DFT results

When PS2Zr2 (R-3m, rhombohedral) is calculated with HISS, the density of states within about 0.4 eV of the Fermi level is 0.280 states/eV per atom.

We ran DFT (PBEsol) on niobium substituting for tungsten (next to 6 V and 2 W) in V3W5 (Im-3m, cubic) (1 in 20) and found that its density of states within about 0.4 eV of the Fermi level is 0.688 states/eV per atom.

When bismuth substituting for antimony (site 3 of 3) in CuPd3Sb4Sr2 (P-4m2, tetragonal) (1 in 16) is calculated with HSE06 hybrid DFT, the density of states within about 0.4 eV of the Fermi level is 0.329 states/eV per atom.

When neutral oxygen at an interstitial site in AuMg7 (Fm-3m, cubic) (64-atom cell) is calculated with HSE06 hybrid DFT (remark: doubtful), the density of states within about 0.4 eV of the Fermi level is 0.408 states/eV per atom.

When Y3NiAl3Ge2 (P31m) is calculated with r2SCAN meta-GGA, the density of states within about 0.4 eV of the Fermi level is 0.430 states/eV per atom.

We ran r2SCAN meta-GGA on ruthenium substituting for niobium in Cr3Si-type Nb3Pt (1 in 24) and found that its density of states within about 0.4 eV of the Fermi level is 0.995 states/eV per atom.

When LiIr2AgO6 (R3) is calculated with DFT (PBEsol), the density of states within about 0.4 eV of the Fermi level is 0.647 states/eV per atom.

When Ta4AlC3 (P63/mmc) is calculated with AM05, the density of states within about 0.4 eV of the Fermi level is 0.301 states/eV per atom.

We ran r2SCAN meta-GGA on a neutral Ti-on-Ru antisite (site 2 of 2) in TiRu3O8 (P2/m) (48-atom cell) and found that its density of states within about 0.4 eV of the Fermi level is 0.607 states/eV per atom.

We ran HSE06 hybrid DFT on a neutral Zr vacancy in Zr3RhCu2Al3 (P31m) (27-atom cell) and found that its density of states within about 0.4 eV of the Fermi level is 0.554 states/eV per atom.

We ran HSE03 on W substituting for Ag in phi-AgIn2 (I4/mcm) (1 in 8) and found that its density of states within about 0.4 eV of the Fermi level is 0.450 states/eV per atom.

We ran TM on Hf6Sn2Ge (P-62m) and found that its density of states within about 0.4 eV of the Fermi level is 0.427 states/eV per atom.